Task: estimate the r²SCAN result for Y3GaO6 (space group R-3).
Answer: formation energy -3.40 eV per atom